MgBa3Ge2 (space group Ibam) / HSE06 hybrid DFT / energy of formation -0.5 eV per atom
AuCsC2 (space group P4/mmm) / DFT-LDA (remark: doubtful: it includes the strain energy of another functional's geometry) / energy of formation 0.3 eV per atom
BiSn2Sb3Te8 (space group R3m) / DFT-LDA (remark: doubtful: it includes the strain energy of another functional's geometry) / energy of formation -0.2 eV per atom
Al2Sr3O6 (space group I4/mmm) / PBEsol+D3(BJ) (remark: doubtful: it includes the strain energy of another functional's geometry) / energy of formation -3.1 eV per atom [experiment: Al2Sr3O6 (Pa-3): formation enthalpy = -844.79 kcal/mol, or -3.3303 eV/atom (298 K)]
HgAg3Nb6 (space group Amm2) / DFT-LDA (remark: doubtful: it includes the strain energy of another functional's geometry) / energy of formation 0.1 eV per atom
Sb4O7 (space group P-1) / TPSS (remark: doubtful: it includes the strain energy of another functional's geometry) / energy of formation -1.4 eV per atom
MgZnS2 (space group P3m1) / r2SCAN meta-GGA / energy of formation -1.3 eV per atom
CuAg5 (space group P-3m1) / DFT-LDA (remark: doubtful: it includes the strain energy of another functional's geometry) / energy of formation 0.1 eV per atom
Al5AsTe4 (space group Immm) / HSE06 hybrid DFT / energy of formation -0.3 eV per atom
AgYCaSrSe4 (space group P2/m) / DFT (PBEsol) / energy of formation -1.6 eV per atom
FeVTa2 (space group P4/mmm) / r2SCAN meta-GGA (remark: doubtful: it includes the strain energy of another functional's geometry) / energy of formation 0.0 eV per atom
PdNbHf (space group P4/nmm) / r2SCAN+D3(BJ)-ATM+SOC / energy of formation -0.4 eV per atom
SnPd4Sc2Mg (space group R-3m) / r2SCAN meta-GGA / energy of formation -0.9 eV per atom
Zr2Nb (space group P4/nmm) / PET-OMat-S (machine-learned potential) / energy of formation 0.0 eV per atom
Ga2Zn4Y (space group Cmmm) / PET-OMAD-S (machine-learned potential) / energy of formation -0.3 eV per atom
Cd4Mg2Se5Te (space group Cm) / r2SCAN meta-GGA / energy of formation -0.9 eV per atom
In7As4Sb3 (space group R3) / HSE06 hybrid DFT / energy of formation -0.3 eV per atom
Sn2Zn2Cu4SeS3Te4 (space group Cm) / PET-OMat-S (machine-learned potential) / energy of formation -0.3 eV per atom
Ga5N3Se3 (space group Pmm2) / r2SCAN meta-GGA / energy of formation -0.5 eV per atom
SnGaAg2Sr (space group Imm2) / r2SCAN meta-GGA / energy of formation -0.4 eV per atom
RhIrNb2 (space group P4/mmm) / r2SCAN+SOC / energy of formation -0.5 eV per atom
RbCs3Te2Cl8Br4 (space group P-4m2) / PET-MAD-S 1.6 (machine-learned potential) / energy of formation -1.5 eV per atom
Au3Na2KAs2 (space group R-3m) / PET-OMAD-S+D3(BJ) (machine-learned potential) / energy of formation -0.4 eV per atom
HfTa2TiSe8 (space group Cm) / r2SCAN+SOC (remark: doubtful: it includes the strain energy of another functional's geometry) / energy of formation -1.1 eV per atom
Cu3NiCo (space group I4mm) / r2SCAN+rVV10 (remark: doubtful: it includes the strain energy of another functional's geometry) / energy of formation 0.0 eV per atom
SnInI3 (space group C2/m) / r2SCAN+SOC (remark: doubtful: it includes the strain energy of another functional's geometry) / energy of formation -0.6 eV per atom
Pt3Ni3CoFe (space group C2/m) / HSE06 hybrid DFT / energy of formation -0.4 eV per atom
Zn2Pt4MgGe (space group P4/mmm) / r2SCAN meta-GGA / energy of formation -0.6 eV per atom
Au4Mg4Ba3 (space group Immm) / OFR2 (remark: doubtful: it includes the strain energy of another functional's geometry) / energy of formation -0.6 eV per atom
Al6AsN5 (space group P31m) / r2SCAN meta-GGA / energy of formation -1.3 eV per atom
Co2Zr2HfSc2 (space group P1) / DFT (PBEsol) / energy of formation -0.2 eV per atom
AlGa2InN2P2 (space group Pm) / DFT (PBEsol) / energy of formation -0.3 eV per atom